DFT results

HSE06 run on Cu2NiTi(101) (space group No. 129), 8.8 Å thin film finished: average DOS within approximately ±0.2 eV of the Fermi level = 0.405 states/eV per atom
rev-vdW-DF2+SOC run on Co4Fe, (0001) slab, ≈8-Å-thick layer, film plane {111} in the underlying cubic frame, outermost Co exchanged for Pt finished: average DOS within approximately ±0.2 eV of the Fermi level = 1.013 states/eV per atom, max. atomic spin moment m_s = 2.475 μB, highest atom-resolved orbital moment m_L in absolute value = 0.096 μB
v2-sregTM run on TaCo2B4 (space group Immm) finished: average DOS within approximately ±0.2 eV of the Fermi level = 0.274 states/eV per atom
PBEsol run on AgCa3Ga3Sn2(10-10) (space group No. 189), 6.3 Å thin film (remark: doubtful) finished: average DOS within approximately ±0.2 eV of the Fermi level = 0.762 states/eV per atom
r²SCAN+rVV10 run on CoIrNb(11-20) (space group No. 194), 8.4 Å thin film finished: average DOS within approximately ±0.2 eV of the Fermi level = 0.832 states/eV per atom
TASK run on D019 Co3Pt(0001), 8.2 Å thin film (remark: doubtful) finished: average DOS within approximately ±0.2 eV of the Fermi level = 0.677 states/eV per atom, spin polarisation in the vicinity of the Fermi level = -52.63 %
PBEsol run on As2GeHf6 (space group No. 189) finished: average DOS within approximately ±0.2 eV of the Fermi level = 0.371 states/eV per atom, G_H = 76.12 GPa, polycrystalline Young's modulus (Hill) = 194.7 GPa, second-order elastic constant C11 = 249.7 GPa, second-order elastic constant C12 = 103.0 GPa, second-order elastic constant C13 = 99.03 GPa
PBEsol run on Ge2Y3(100) (space group No. 127), 7.5 Å thin film finished: average DOS within approximately ±0.2 eV of the Fermi level = 1.300 states/eV per atom
HSE06 run on CoGeSc(10-10) (space group No. 189), 16.5 Å thin film finished: average DOS within approximately ±0.2 eV of the Fermi level = 0.391 states/eV per atom
LDA run on GeInTe2(11-20) (space group No. 166), 6.4 Å thin film finished: average DOS within approximately ±0.2 eV of the Fermi level = 0.378 states/eV per atom
optB88-vdW run on MgYAuCu, (110) film, about 7 Å thick, with Li for the outermost Au (remark: doubtful) finished: average DOS within approximately ±0.2 eV of the Fermi level = 0.717 states/eV per atom
r2SCAN run on PtRhScSn(100) (space group No. 119), 6.3 Å thin film finished: average DOS within approximately ±0.2 eV of the Fermi level = 0.606 states/eV per atom
v2-sregTM run on F2ORe (space group No. 12), ultrathin sheet, 2L finished: average DOS within approximately ±0.2 eV of the Fermi level = 0.193 states/eV per atom
HSE06 run on InIr2U2(100) (space group No. 127), 11.4 Å thin film finished: average DOS within approximately ±0.2 eV of the Fermi level = 0.427 states/eV per atom, spin polarisation in the vicinity of the Fermi level = 17.89 %, max. atomic spin moment m_s = 2.222 μB
WC run on Al3Ni7(010) (space group No. 12), 7.3 Å thin film finished: average DOS within approximately ±0.2 eV of the Fermi level = 0.833 states/eV per atom
rMS-RPBEl run on P4W (space group No. 15) finished: average DOS within approximately ±0.2 eV of the Fermi level = 0.093 states/eV per atom
r²SCAN-L run on TaB (space group Cmcm) finished: average DOS within approximately ±0.2 eV of the Fermi level = 0.220 states/eV per atom
r2SCAN run on C3Si2Ta(11-20) (space group No. 156), 5.6 Å thin film finished: average DOS within approximately ±0.2 eV of the Fermi level = 0.368 states/eV per atom
TASK run on MoNb2Zn(110) (space group No. 123), 4.6 Å thin film finished: average DOS within approximately ±0.2 eV of the Fermi level = 1.243 states/eV per atom
PBEsol run on La2MgZn(110) (space group No. 123), 5.3 Å thin film finished: average DOS within approximately ±0.2 eV of the Fermi level = 0.978 states/eV per atom
r2SCAN run on CoHf2Sn(010) (space group No. 11), 7.2 Å thin film finished: average DOS within approximately ±0.2 eV of the Fermi level = 0.650 states/eV per atom
WC run on Ga6RhSr2 (space group No. 164) finished: average DOS within approximately ±0.2 eV of the Fermi level = 0.454 states/eV per atom
HSE06 run on AuCoCu4Sn6(100) (space group No. 12), 18.7 Å thin film finished: average DOS within approximately ±0.2 eV of the Fermi level = 0.366 states/eV per atom
HSE06 run on MnAsSe (space group P21/c), (001) surface, 5.3 Å film finished: average DOS within approximately ±0.2 eV of the Fermi level = 0.276 states/eV per atom, spin polarisation in the vicinity of the Fermi level = 18.31 %, max. atomic spin moment m_s = 3.805 μB